Relaxed structures from a DFT study of Ni at the Σ13 (510)[001] symmetric tilt grain boundary in fcc Cu

They can include metastable forms and reference structures, such as a clean host or a free molecule. Learned potentials proposed many of the starting structures, and made any amorphous part.

A slab (Cu203Ni), relaxed in r2SCAN with the first 36 atoms held:
204
Lattice="10.727 0 0 0 9.1162 0 0 0 36.42" pbc="T T F"
Cu 0.897 6.409 17.013
Cu 4.473 6.409 17.013
Cu 8.048 6.409 17.013
Cu 2.685 8.138 17.146
Cu 6.261 8.138 17.146
Cu 9.836 8.138 17.146
Cu 0.897 0.931 17.391
Cu 4.473 0.931 17.391
Cu 8.048 0.931 17.391
Cu 2.685 2.721 17.74
Cu 6.261 2.721 17.74
Cu 9.836 2.721 17.74
Cu 2.685 0.624 18.911
Cu 6.261 0.624 18.911
Cu 9.836 0.624 18.911
Cu 0.897 4.307 18.859
Cu 4.473 4.307 18.859
Cu 8.048 4.307 18.859
Cu 2.685 6.146 18.915
Cu 6.261 6.146 18.915
Cu 9.836 6.146 18.915
Cu 0.897 7.982 18.912
Cu 4.473 7.982 18.912
Cu 8.048 7.982 18.912
Cu 2.685 2.747 20.052
Cu 6.261 2.747 20.052
Cu 9.836 2.747 20.052
Cu 0.897 0.942 20.418
Cu 4.473 0.942 20.418
Cu 8.048 0.942 20.418
Cu 2.685 8.139 20.676
Cu 6.261 8.139 20.676
Cu 9.836 8.139 20.676
Cu 0.897 6.412 20.809
Cu 4.473 6.412 20.809
Cu 8.048 6.412 20.809
Cu 0.903 8.666 6.488
Cu 4.479 8.666 6.489
Cu 8.055 8.666 6.488
Cu 2.691 1.253 6.798
Cu 6.267 1.253 6.799
Cu 9.842 1.253 6.798
Cu 0.903 2.986 7.113
Cu 4.479 2.986 7.113
Cu 8.055 2.986 7.113
Cu 2.691 4.727 7.43
Cu 6.267 4.727 7.431
Cu 9.843 4.727 7.43
Cu 0.903 6.476 7.716
Cu 4.479 6.476 7.716
Cu 8.055 6.476 7.716
Cu 2.691 8.203 8.066
Cu 6.266 8.203 8.066
Cu 9.842 8.203 8.066
Cu 0.903 0.898 8.487
Cu 4.479 0.898 8.487
Cu 8.055 0.898 8.487
Cu 2.691 2.661 8.824
Cu 6.267 2.661 8.824
Cu 9.843 2.661 8.824
Cu 0.904 4.413 9.139
Cu 4.479 4.413 9.14
Cu 8.055 4.413 9.14
Cu 2.692 6.15 9.476
Cu 6.267 6.15 9.476
Cu 9.843 6.15 9.476
Cu 0.904 7.896 9.842
Cu 4.479 7.896 9.842
Cu 8.055 7.896 9.842
Cu 2.692 0.538 10.216
Cu 6.267 0.538 10.217
Cu 9.843 0.538 10.216
Cu 0.903 2.303 10.576
Cu 4.479 2.303 10.576
Cu 8.055 2.303 10.576
Cu 2.692 4.047 10.915
Cu 6.268 4.047 10.915
Cu 9.844 4.047 10.915
Cu 0.904 5.784 11.242
Cu 4.479 5.784 11.242
Cu 8.055 5.784 11.242
Cu 2.691 7.535 11.584
Cu 6.266 7.534 11.584
Cu 9.842 7.534 11.584
Cu 0.902 0.185 11.958
Cu 4.478 0.185 11.958
Cu 8.054 0.185 11.958
Cu 2.689 1.947 12.335
Cu 6.265 1.947 12.335
Cu 9.841 1.947 12.335
Cu 0.901 3.701 12.686
Cu 4.476 3.702 12.686
Cu 8.053 3.702 12.686
Cu 2.689 5.443 13.008
Cu 6.264 5.443 13.008
Cu 9.84 5.443 13.008
Cu 0.901 7.178 13.334
Cu 4.476 7.178 13.334
Cu 8.052 7.178 13.334
Cu 2.688 8.922 13.688
Cu 6.263 8.922 13.688
Cu 9.839 8.922 13.688
Cu 0.9 1.591 14.067
Cu 4.475 1.591 14.067
Cu 8.051 1.591 14.067
Cu 2.688 3.384 14.449
Cu 6.263 3.384 14.448
Cu 9.839 3.384 14.449
Cu 0.899 5.127 14.801
Cu 4.475 5.127 14.801
Cu 8.051 5.127 14.8
Cu 2.687 6.802 15.113
Cu 6.262 6.802 15.112
Cu 9.838 6.802 15.113
Cu 0.898 8.53 15.427
Cu 4.474 8.53 15.427
Cu 8.05 8.531 15.427
Cu 2.686 1.219 15.746
Cu 6.262 1.22 15.746
Cu 9.837 1.219 15.746
Cu 0.898 3.086 16.152
Cu 4.474 3.086 16.152
Cu 8.049 3.086 16.152
Cu 2.685 4.819 16.667
Cu 6.26 4.819 16.667
Cu 9.836 4.819 16.667
Cu 2.684 4.825 21.164
Cu 6.26 4.825 21.164
Cu 9.836 4.825 21.164
Cu 0.898 3.093 21.657
Cu 4.473 3.093 21.658
Cu 8.05 3.093 21.658
Cu 2.685 1.238 22.053
Cu 6.261 1.238 22.055
Cu 9.836 1.238 22.054
Cu 0.898 8.542 22.383
Cu 4.473 8.542 22.383
Cu 8.05 8.542 22.383
Cu 2.684 6.807 22.714
Cu 6.26 6.807 22.714
Cu 9.837 6.807 22.714
Cu 0.897 5.129 23.023
Cu 4.471 5.13 23.021
Cu 8.05 5.13 23.02
Cu 2.684 3.391 23.365
Cu 6.261 3.393 23.363
Cu 9.839 3.391 23.366
Cu 0.898 1.602 23.74
Cu 4.471 1.603 23.743
Cu 8.052 1.602 23.743
Cu 2.686 8.94 24.112
Cu 6.262 8.938 24.111
Cu 9.84 8.94 24.112
Cu 0.899 7.189 24.48
Cu 4.474 7.186 24.478
Cu 8.051 7.186 24.478
Cu 2.686 5.441 24.821
Cu 6.263 5.441 24.82
Cu 9.84 5.441 24.82
Cu 0.9 3.7 25.147
Cu 4.475 3.706 25.137
Cu 8.052 3.706 25.137
Cu 2.68 1.969 25.483
Cu 6.264 1.966 25.474
Cu 9.848 1.968 25.483
Cu 0.901 0.215 25.847
Cu 4.474 0.205 25.843
Cu 8.053 0.205 25.842
Cu 2.688 7.545 26.215
Cu 6.264 7.544 26.216
Cu 9.84 7.546 26.215
Cu 0.9 5.792 26.577
Cu 4.473 5.788 26.579
Cu 8.053 5.788 26.579
Cu 2.679 4.048 26.92
Cu 9.847 4.048 26.919
Cu 6.264 4.056 26.924
Cu 4.478 2.326 27.249
Cu 8.049 2.325 27.248
Ni 0.9 2.327 27.256
Cu 2.68 0.576 27.57
Cu 6.262 0.569 27.574
Cu 9.847 0.576 27.57
Cu 0.899 7.911 27.926
Cu 4.472 7.917 27.928
Cu 8.054 7.918 27.928
Cu 2.685 6.096 28.353
Cu 6.262 6.098 28.356
Cu 9.838 6.096 28.352
Cu 0.898 4.366 28.68
Cu 4.471 4.373 28.694
Cu 8.054 4.372 28.694
Cu 2.679 2.633 28.949
Cu 9.847 2.632 28.949
Cu 6.263 2.633 28.966
Cu 0.899 0.902 29.263
Cu 4.47 0.9 29.278
Cu 8.055 0.9 29.278
Cu 2.681 8.276 29.603
Cu 6.262 8.279 29.605
Cu 9.843 8.276 29.603
Cu 0.898 6.564 29.925
Cu 4.472 6.572 29.926
Cu 8.052 6.572 29.926

A slab (Cu203Ni), relaxed in r2SCAN with the first 36 atoms held:
204
Lattice="10.727 0 0 0 9.1162 0 0 0 36.42" pbc="T T F"
Cu 0.897 6.409 17.013
Cu 4.473 6.409 17.013
Cu 8.048 6.409 17.013
Cu 2.685 8.138 17.146
Cu 6.261 8.138 17.146
Cu 9.836 8.138 17.146
Cu 0.897 0.931 17.391
Cu 4.473 0.931 17.391
Cu 8.048 0.931 17.391
Cu 2.685 2.721 17.74
Cu 6.261 2.721 17.74
Cu 9.836 2.721 17.74
Cu 2.685 0.624 18.911
Cu 6.261 0.624 18.911
Cu 9.836 0.624 18.911
Cu 0.897 4.307 18.859
Cu 4.473 4.307 18.859
Cu 8.048 4.307 18.859
Cu 2.685 6.146 18.915
Cu 6.261 6.146 18.915
Cu 9.836 6.146 18.915
Cu 0.897 7.982 18.912
Cu 4.473 7.982 18.912
Cu 8.048 7.982 18.912
Cu 2.685 2.747 20.052
Cu 6.261 2.747 20.052
Cu 9.836 2.747 20.052
Cu 0.897 0.942 20.418
Cu 4.473 0.942 20.418
Cu 8.048 0.942 20.418
Cu 2.685 8.139 20.676
Cu 6.261 8.139 20.676
Cu 9.836 8.139 20.676
Cu 0.897 6.412 20.809
Cu 4.473 6.412 20.809
Cu 8.048 6.412 20.809
Cu 0.907 8.661 6.496
Cu 4.474 8.661 6.496
Cu 8.054 8.666 6.496
Cu 2.69 1.251 6.822
Cu 6.26 1.251 6.806
Cu 9.847 1.251 6.806
Cu 0.912 2.979 7.134
Cu 4.469 2.979 7.134
Cu 8.054 2.981 7.116
Cu 2.69 4.714 7.45
Cu 6.263 4.718 7.437
Cu 9.846 4.718 7.437
Cu 0.904 6.47 7.723
Cu 4.476 6.47 7.723
Cu 8.054 6.471 7.721
Cu 2.69 8.194 8.07
Cu 6.264 8.201 8.071
Cu 9.843 8.201 8.072
Cu 0.911 0.901 8.497
Cu 4.471 0.901 8.496
Cu 8.054 0.894 8.492
Ni 2.69 2.663 8.822
Cu 6.269 2.657 8.829
Cu 9.839 2.657 8.829
Cu 0.91 4.402 9.148
Cu 4.471 4.402 9.148
Cu 8.055 4.41 9.143
Cu 2.691 6.148 9.482
Cu 6.264 6.144 9.478
Cu 9.845 6.144 9.478
Cu 0.904 7.895 9.844
Cu 4.478 7.894 9.844
Cu 8.055 7.892 9.845
Cu 2.692 0.548 10.212
Cu 6.265 0.537 10.219
Cu 9.844 0.537 10.219
Cu 0.912 2.304 10.571
Cu 4.47 2.304 10.57
Cu 8.054 2.301 10.579
Cu 2.692 4.041 10.909
Cu 6.267 4.045 10.918
Cu 9.843 4.045 10.918
Cu 0.904 5.783 11.244
Cu 4.478 5.783 11.244
Cu 8.055 5.782 11.244
Cu 2.691 7.538 11.583
Cu 6.266 7.533 11.585
Cu 9.843 7.534 11.585
Cu 0.904 0.185 11.957
Cu 4.476 0.186 11.957
Cu 8.053 0.183 11.959
Cu 2.69 1.947 12.335
Cu 6.263 1.948 12.333
Cu 9.843 1.947 12.332
Cu 0.903 3.7 12.684
Cu 4.475 3.7 12.685
Cu 8.053 3.701 12.688
Cu 2.689 5.442 13.006
Cu 6.264 5.442 13.009
Cu 9.841 5.442 13.01
Cu 0.901 7.179 13.334
Cu 4.476 7.178 13.334
Cu 8.052 7.178 13.334
Cu 2.688 8.923 13.688
Cu 6.262 8.923 13.688
Cu 9.84 8.922 13.688
Cu 0.9 1.591 14.066
Cu 4.475 1.591 14.066
Cu 8.051 1.591 14.065
Cu 2.688 3.384 14.448
Cu 6.262 3.383 14.448
Cu 9.84 3.383 14.448
Cu 0.9 5.127 14.8
Cu 4.474 5.126 14.8
Cu 8.05 5.127 14.801
Cu 2.687 6.803 15.111
Cu 6.262 6.802 15.112
Cu 9.838 6.803 15.112
Cu 0.899 8.53 15.428
Cu 4.474 8.53 15.428
Cu 8.05 8.531 15.426
Cu 2.686 1.22 15.745
Cu 6.261 1.22 15.745
Cu 9.838 1.22 15.745
Cu 0.898 3.086 16.152
Cu 4.474 3.086 16.152
Cu 8.049 3.085 16.151
Cu 2.685 4.819 16.666
Cu 6.26 4.819 16.666
Cu 9.836 4.819 16.666
Cu 2.685 4.826 21.163
Cu 6.26 4.825 21.164
Cu 9.836 4.826 21.164
Cu 0.898 3.093 21.658
Cu 4.473 3.093 21.658
Cu 8.049 3.093 21.658
Cu 2.685 1.238 22.055
Cu 6.261 1.238 22.055
Cu 9.836 1.238 22.054
Cu 0.898 8.541 22.383
Cu 4.473 8.541 22.383
Cu 8.049 8.541 22.383
Cu 2.685 6.807 22.714
Cu 6.26 6.807 22.714
Cu 9.836 6.807 22.714
Cu 0.897 5.13 23.021
Cu 4.473 5.13 23.021
Cu 8.048 5.13 23.021
Cu 2.686 3.393 23.365
Cu 6.261 3.393 23.365
Cu 9.837 3.393 23.365
Cu 0.898 1.601 23.741
Cu 4.474 1.602 23.741
Cu 8.05 1.601 23.741
Cu 2.687 8.938 24.113
Cu 6.262 8.938 24.113
Cu 9.838 8.938 24.113
Cu 0.899 7.186 24.48
Cu 4.475 7.186 24.48
Cu 8.051 7.186 24.48
Cu 2.687 5.442 24.822
Cu 6.263 5.442 24.822
Cu 9.839 5.442 24.822
Cu 0.9 3.707 25.139
Cu 4.476 3.707 25.139
Cu 8.052 3.707 25.139
Cu 2.688 1.967 25.477
Cu 6.264 1.966 25.476
Cu 9.84 1.966 25.476
Cu 0.9 0.204 25.846
Cu 4.476 0.204 25.846
Cu 8.052 0.204 25.846
Cu 2.689 7.545 26.219
Cu 6.264 7.545 26.219
Cu 9.84 7.545 26.219
Cu 0.9 5.792 26.582
Cu 4.476 5.792 26.582
Cu 8.052 5.792 26.582
Cu 2.688 4.057 26.928
Cu 6.264 4.057 26.928
Cu 9.84 4.057 26.928
Cu 0.901 2.326 27.253
Cu 4.476 2.326 27.253
Cu 8.052 2.326 27.253
Cu 2.688 0.571 27.579
Cu 6.263 0.571 27.579
Cu 9.839 0.571 27.579
Cu 0.9 7.916 27.935
Cu 4.476 7.916 27.934
Cu 8.051 7.916 27.934
Cu 2.687 6.1 28.363
Cu 6.262 6.1 28.363
Cu 9.838 6.1 28.363
Cu 0.899 4.377 28.7
Cu 4.475 4.377 28.7
Cu 8.051 4.377 28.7
Cu 2.688 2.634 28.969
Cu 6.264 2.635 28.969
Cu 9.839 2.634 28.969
Cu 0.9 0.898 29.287
Cu 4.476 0.898 29.286
Cu 8.051 0.898 29.286
Cu 2.688 8.278 29.613
Cu 6.263 8.278 29.613
Cu 9.839 8.278 29.613
Cu 0.899 6.572 29.936
Cu 4.475 6.572 29.936
Cu 8.051 6.572 29.936

A slab (Cu203Ni), relaxed in r2SCAN with the first 36 atoms held:
204
Lattice="10.727 0 0 0 9.1162 0 0 0 36.42" pbc="T T F"
Cu 0.897 6.409 17.013
Cu 4.473 6.409 17.013
Cu 8.048 6.409 17.013
Cu 2.685 8.138 17.146
Cu 6.261 8.138 17.146
Cu 9.836 8.138 17.146
Cu 0.897 0.931 17.391
Cu 4.473 0.931 17.391
Cu 8.048 0.931 17.391
Cu 2.685 2.721 17.74
Cu 6.261 2.721 17.74
Cu 9.836 2.721 17.74
Cu 2.685 0.624 18.911
Cu 6.261 0.624 18.911
Cu 9.836 0.624 18.911
Cu 0.897 4.307 18.859
Cu 4.473 4.307 18.859
Cu 8.048 4.307 18.859
Cu 2.685 6.146 18.915
Cu 6.261 6.146 18.915
Cu 9.836 6.146 18.915
Cu 0.897 7.982 18.912
Cu 4.473 7.982 18.912
Cu 8.048 7.982 18.912
Cu 2.685 2.747 20.052
Cu 6.261 2.747 20.052
Cu 9.836 2.747 20.052
Cu 0.897 0.942 20.418
Cu 4.473 0.942 20.418
Cu 8.048 0.942 20.418
Cu 2.685 8.139 20.676
Cu 6.261 8.139 20.676
Cu 9.836 8.139 20.676
Cu 0.897 6.412 20.809
Cu 4.473 6.412 20.809
Cu 8.048 6.412 20.809
Cu 0.902 8.666 6.489
Cu 4.466 8.66 6.503
Cu 8.065 8.659 6.503
Cu 2.685 1.248 6.806
Cu 6.265 1.248 6.806
Cu 9.845 1.248 6.806
Cu 0.902 2.979 7.124
Cu 4.477 2.987 7.121
Cu 8.054 2.987 7.121
Cu 2.682 4.726 7.438
Cu 6.266 4.73 7.437
Cu 9.849 4.726 7.438
Cu 0.902 6.481 7.743
Cu 4.469 6.474 7.724
Cu 8.062 6.475 7.725
Cu 2.676 8.205 8.086
Cu 6.265 8.2 8.07
Cu 9.854 8.205 8.087
Cu 0.901 0.883 8.5
Cu 4.476 0.897 8.493
Cu 8.055 0.897 8.494
Cu 2.689 2.656 8.83
Cu 6.266 2.66 8.828
Cu 9.843 2.656 8.831
Cu 0.903 4.408 9.148
Cu 4.473 4.413 9.144
Cu 8.059 4.414 9.144
Cu 6.266 6.148 9.479
Cu 2.683 6.156 9.485
Cu 9.851 6.155 9.486
Cu 4.48 7.895 9.845
Cu 8.053 7.893 9.845
Ni 0.903 7.888 9.853
Cu 2.683 0.527 10.219
Cu 6.267 0.537 10.22
Cu 9.849 0.527 10.219
Cu 0.902 2.3 10.579
Cu 4.476 2.3 10.579
Cu 8.057 2.301 10.58
Cu 2.69 4.047 10.919
Cu 6.267 4.047 10.917
Cu 9.845 4.048 10.919
Cu 0.904 5.793 11.241
Cu 4.477 5.785 11.244
Cu 8.056 5.784 11.244
Cu 2.683 7.536 11.58
Cu 6.266 7.533 11.585
Cu 9.85 7.536 11.581
Cu 0.902 0.177 11.948
Cu 4.476 0.182 11.958
Cu 8.054 0.183 11.958
Cu 2.688 1.945 12.335
Cu 6.265 1.947 12.336
Cu 9.842 1.946 12.335
Cu 0.901 3.703 12.685
Cu 4.476 3.701 12.687
Cu 8.053 3.702 12.687
Cu 2.688 5.444 13.01
Cu 6.264 5.443 13.009
Cu 9.841 5.444 13.009
Cu 0.901 7.178 13.337
Cu 4.474 7.179 13.333
Cu 8.054 7.179 13.333
Cu 2.686 8.921 13.688
Cu 6.263 8.922 13.688
Cu 9.841 8.921 13.688
Cu 0.9 1.588 14.062
Cu 4.474 1.59 14.066
Cu 8.052 1.59 14.066
Cu 2.687 3.384 14.448
Cu 6.263 3.384 14.448
Cu 9.839 3.384 14.448
Cu 0.899 5.127 14.8
Cu 4.475 5.127 14.801
Cu 8.051 5.127 14.801
Cu 2.687 6.802 15.113
Cu 6.262 6.802 15.112
Cu 9.838 6.802 15.113
Cu 0.899 8.53 15.428
Cu 4.474 8.531 15.427
Cu 8.05 8.531 15.426
Cu 2.686 1.219 15.745
Cu 6.262 1.22 15.745
Cu 9.838 1.219 15.745
Cu 0.898 3.085 16.15
Cu 4.473 3.085 16.151
Cu 8.05 3.085 16.151
Cu 2.684 4.819 16.668
Cu 6.26 4.819 16.667
Cu 9.836 4.819 16.667
Cu 2.684 4.825 21.164
Cu 6.26 4.825 21.164
Cu 9.836 4.825 21.164
Cu 0.898 3.093 21.658
Cu 4.473 3.093 21.658
Cu 8.049 3.093 21.658
Cu 2.685 1.238 22.055
Cu 6.261 1.238 22.055
Cu 9.836 1.238 22.055
Cu 0.898 8.541 22.383
Cu 4.473 8.541 22.383
Cu 8.049 8.541 22.383
Cu 2.685 6.807 22.714
Cu 6.261 6.807 22.714
Cu 9.836 6.807 22.714
Cu 0.897 5.13 23.021
Cu 4.473 5.13 23.021
Cu 8.048 5.13 23.021
Cu 2.686 3.393 23.365
Cu 6.261 3.393 23.365
Cu 9.837 3.393 23.365
Cu 0.898 1.602 23.741
Cu 4.474 1.602 23.741
Cu 8.05 1.602 23.741
Cu 2.687 8.938 24.113
Cu 6.263 8.938 24.112
Cu 9.839 8.938 24.113
Cu 0.899 7.186 24.48
Cu 4.475 7.186 24.48
Cu 8.051 7.186 24.48
Cu 2.688 5.442 24.822
Cu 6.263 5.442 24.822
Cu 9.839 5.442 24.822
Cu 0.9 3.708 25.139
Cu 4.476 3.708 25.139
Cu 8.052 3.708 25.139
Cu 2.689 1.966 25.477
Cu 6.264 1.967 25.476
Cu 9.84 1.966 25.477
Cu 0.9 0.204 25.846
Cu 4.476 0.204 25.846
Cu 8.052 0.204 25.846
Cu 2.689 7.545 26.219
Cu 6.264 7.545 26.219
Cu 9.84 7.545 26.219
Cu 0.901 5.792 26.582
Cu 4.476 5.792 26.582
Cu 8.052 5.792 26.582
Cu 2.688 4.058 26.928
Cu 6.264 4.058 26.928
Cu 9.84 4.058 26.928
Cu 0.901 2.326 27.253
Cu 4.476 2.326 27.253
Cu 8.052 2.326 27.253
Cu 2.688 0.571 27.579
Cu 6.263 0.571 27.579
Cu 9.839 0.571 27.579
Cu 0.9 7.916 27.935
Cu 4.476 7.916 27.934
Cu 8.052 7.916 27.934
Cu 2.687 6.101 28.363
Cu 6.262 6.101 28.363
Cu 9.838 6.1 28.363
Cu 0.9 4.377 28.7
Cu 4.475 4.377 28.7
Cu 8.051 4.377 28.7
Cu 2.688 2.635 28.969
Cu 6.264 2.635 28.969
Cu 9.839 2.635 28.969
Cu 0.9 0.898 29.287
Cu 4.476 0.898 29.286
Cu 8.052 0.898 29.286
Cu 2.688 8.278 29.613
Cu 6.263 8.278 29.612
Cu 9.839 8.278 29.613
Cu 0.899 6.572 29.937
Cu 4.475 6.572 29.936
Cu 8.051 6.572 29.936

A slab (Cu203Ni), relaxed in r2SCAN with the first 36 atoms held:
204
Lattice="10.727 0 0 0 9.1162 0 0 0 36.42" pbc="T T F"
Cu 0.897 6.409 17.013
Cu 4.473 6.409 17.013
Cu 8.048 6.409 17.013
Cu 2.685 8.138 17.146
Cu 6.261 8.138 17.146
Cu 9.836 8.138 17.146
Cu 0.897 0.931 17.391
Cu 4.473 0.931 17.391
Cu 8.048 0.931 17.391
Cu 2.685 2.721 17.74
Cu 6.261 2.721 17.74
Cu 9.836 2.721 17.74
Cu 2.685 0.624 18.911
Cu 6.261 0.624 18.911
Cu 9.836 0.624 18.911
Cu 0.897 4.307 18.859
Cu 4.473 4.307 18.859
Cu 8.048 4.307 18.859
Cu 2.685 6.146 18.915
Cu 6.261 6.146 18.915
Cu 9.836 6.146 18.915
Cu 0.897 7.982 18.912
Cu 4.473 7.982 18.912
Cu 8.048 7.982 18.912
Cu 2.685 2.747 20.052
Cu 6.261 2.747 20.052
Cu 9.836 2.747 20.052
Cu 0.897 0.942 20.418
Cu 4.473 0.942 20.418
Cu 8.048 0.942 20.418
Cu 2.685 8.139 20.676
Cu 6.261 8.139 20.676
Cu 9.836 8.139 20.676
Cu 0.897 6.412 20.809
Cu 4.473 6.412 20.809
Cu 8.048 6.412 20.809
Cu 0.903 8.658 6.497
Cu 4.476 8.659 6.497
Cu 8.053 8.664 6.496
Cu 2.689 1.244 6.809
Cu 6.264 1.25 6.806
Cu 9.842 1.25 6.806
Cu 0.907 2.982 7.122
Cu 4.472 2.982 7.122
Cu 8.054 2.984 7.12
Cu 6.261 4.726 7.438
Cu 9.847 4.726 7.439
Cu 2.69 4.727 7.455
Cu 0.912 6.473 7.741
Cu 4.468 6.473 7.739
Cu 8.053 6.472 7.719
Cu 2.689 8.188 8.078
Cu 6.263 8.197 8.071
Cu 9.842 8.196 8.071
Cu 0.903 0.892 8.495
Cu 4.476 0.891 8.494
Cu 8.054 0.896 8.493
Cu 2.69 2.655 8.832
Cu 6.262 2.66 8.829
Cu 9.845 2.66 8.829
Cu 4.472 4.416 9.149
Cu 8.054 4.409 9.144
Cu 0.91 4.416 9.15
Ni 2.691 6.145 9.479
Cu 6.269 6.147 9.48
Cu 9.84 6.145 9.481
Cu 0.911 7.884 9.845
Cu 4.47 7.885 9.845
Cu 8.055 7.894 9.845
Cu 2.691 0.536 10.222
Cu 6.264 0.533 10.219
Cu 9.845 0.534 10.219
Cu 0.904 2.302 10.58
Cu 4.478 2.301 10.58
Cu 8.054 2.301 10.579
Cu 6.265 4.046 10.918
Cu 9.845 4.046 10.919
Cu 2.692 4.055 10.913
Cu 0.913 5.786 11.236
Cu 4.47 5.786 11.236
Cu 8.054 5.782 11.244
Cu 2.691 7.528 11.576
Cu 6.265 7.532 11.584
Cu 9.843 7.532 11.584
Cu 0.903 0.182 11.959
Cu 4.476 0.182 11.958
Cu 8.053 0.183 11.959
Cu 2.689 1.949 12.335
Cu 6.264 1.946 12.336
Cu 9.841 1.947 12.336
Cu 0.902 3.702 12.686
Cu 4.476 3.703 12.686
Cu 8.052 3.701 12.687
Cu 2.689 5.443 13.009
Cu 6.262 5.444 13.007
Cu 9.843 5.444 13.007
Cu 0.903 7.177 13.334
Cu 4.474 7.177 13.334
Cu 8.052 7.178 13.334
Cu 2.688 8.921 13.686
Cu 6.262 8.921 13.688
Cu 9.84 8.921 13.688
Cu 0.9 1.591 14.066
Cu 4.475 1.591 14.066
Cu 8.051 1.59 14.066
Cu 2.687 3.384 14.449
Cu 6.262 3.385 14.448
Cu 9.839 3.384 14.448
Cu 0.9 5.127 14.8
Cu 4.475 5.126 14.8
Cu 8.051 5.127 14.799
Cu 2.687 6.802 15.113
Cu 6.261 6.802 15.112
Cu 9.838 6.802 15.112
Cu 0.899 8.53 15.427
Cu 4.474 8.53 15.427
Cu 8.05 8.53 15.426
Cu 2.686 1.22 15.745
Cu 6.261 1.22 15.745
Cu 9.838 1.22 15.745
Cu 0.898 3.086 16.152
Cu 4.474 3.085 16.152
Cu 8.049 3.085 16.151
Cu 2.685 4.819 16.666
Cu 6.26 4.819 16.666
Cu 9.836 4.819 16.665
Cu 2.685 4.826 21.162
Cu 6.26 4.825 21.164
Cu 9.835 4.826 21.164
Cu 0.897 3.093 21.657
Cu 4.474 3.093 21.657
Cu 8.049 3.093 21.658
Cu 2.685 1.237 22.054
Cu 6.261 1.238 22.055
Cu 9.836 1.238 22.054
Cu 0.898 8.541 22.383
Cu 4.474 8.541 22.383
Cu 8.049 8.541 22.383
Cu 2.685 6.807 22.714
Cu 6.261 6.807 22.714
Cu 9.836 6.807 22.714
Cu 0.897 5.13 23.021
Cu 4.473 5.13 23.021
Cu 8.048 5.13 23.021
Cu 2.686 3.393 23.364
Cu 6.261 3.393 23.365
Cu 9.837 3.393 23.364
Cu 0.898 1.601 23.741
Cu 4.474 1.601 23.741
Cu 8.05 1.601 23.741
Cu 2.687 8.938 24.112
Cu 6.262 8.938 24.112
Cu 9.838 8.938 24.112
Cu 0.899 7.186 24.48
Cu 4.475 7.186 24.48
Cu 8.051 7.186 24.48
Cu 2.688 5.441 24.821
Cu 6.263 5.441 24.822
Cu 9.839 5.441 24.822
Cu 0.9 3.707 25.139
Cu 4.476 3.707 25.139
Cu 8.052 3.707 25.139
Cu 2.688 1.967 25.476
Cu 6.264 1.966 25.476
Cu 9.84 1.966 25.476
Cu 0.9 0.204 25.845
Cu 4.476 0.204 25.845
Cu 8.052 0.204 25.845
Cu 2.689 7.545 26.219
Cu 6.264 7.545 26.219
Cu 9.84 7.545 26.219
Cu 0.901 5.792 26.582
Cu 4.476 5.792 26.582
Cu 8.052 5.792 26.582
Cu 2.688 4.057 26.928
Cu 6.264 4.057 26.928
Cu 9.84 4.057 26.928
Cu 0.901 2.326 27.253
Cu 4.476 2.326 27.253
Cu 8.052 2.326 27.252
Cu 2.688 0.57 27.579
Cu 6.263 0.57 27.579
Cu 9.839 0.57 27.579
Cu 0.9 7.915 27.934
Cu 4.476 7.916 27.934
Cu 8.051 7.915 27.934
Cu 2.687 6.1 28.363
Cu 6.262 6.1 28.362
Cu 9.838 6.1 28.362
Cu 0.9 4.377 28.699
Cu 4.475 4.377 28.699
Cu 8.051 4.377 28.699
Cu 2.688 2.634 28.969
Cu 6.264 2.634 28.968
Cu 9.839 2.634 28.968
Cu 0.9 0.898 29.286
Cu 4.476 0.898 29.286
Cu 8.051 0.898 29.285
Cu 2.688 8.278 29.613
Cu 6.263 8.278 29.612
Cu 9.839 8.278 29.612
Cu 0.9 6.572 29.936
Cu 4.475 6.572 29.936
Cu 8.051 6.572 29.936
